The (11-20) surface of MnSb [P63/mmc] (6.0 Å film) was studied in DFT-r2SCAN, where its total magnetic moment per atom equals 1.82 μB per atom.

Within DFT-PBE, a (11-20) slab of layered hexagonal aluminum nitride (9.9 Å thick film) is found to have an electron affinity of 2.62 eV. In the lab, AlN (phase not stated) shows an electron affinity of 1.9 eV (clean surface, approximate).

Neutral interstitial Li in tungsten disulfide [P63/mmc, no. 194] (supercell size: 24 atoms, chemical potential limit: W-rich) was studied in rev-vdW-DF2 (remark: doubtful: it includes the strain energy of another functional's geometry), where its defect formation energy equals -0.07 eV.

Within HSE06@PBE, SSeZr [P3m1, no. 156] is found to have a calculated E_gap of 1.42 eV. Measurements on SSeZr (P-3m1) find a band gap of 1.46 eV (single crystal, n-type, approximate).

Within MACE-MPA-0 (machine-learned potential), a 2D form of As2S5Sb2Se (remark: doubtful: it relaxed to a cell whose proportions differ from the given one's by over 8%) is found to have an E_f of -0.17 eV per atom.

Within PET-OMAD-S (machine-learned potential), Mg2AlB6 [Cmmm] is found to have a V/N of 9.1 Å³ per atom.

Na4MgTe2Br2 [I4/mmm] was studied in DFT-r2SCAN, where its harmonic average of the effective mass of holes over crystal directions equals 0.558 m₀.

Within DFT-r2SCAN, neutral antisite Al on the Pt sublattice in Al4Ni3Pt [P4/mmm, no. 123] (32-atom simulation cell, with respect to the elemental phases) is found to have a defect formation energy of 1.74 eV.